Calculated properties

DFT (r2SCAN) gives the $\mathrm{O_{i}}$–$\mathrm{O_{i}}$ center in HfO$_{2}$ in Pca2$_{1}$, no. 29 (q = -4, 3-coordinate O site, point group C1) an average distance to 3 neighbouring Hf atoms from the defect O whose closest Hf is further away of 2.061 angstrom, an average O–Hf bond length (2 bonds) for the defect O atom closer to its nearest Hf of 2.045 angstrom and a total spin magnetic moment of 0 μ_B.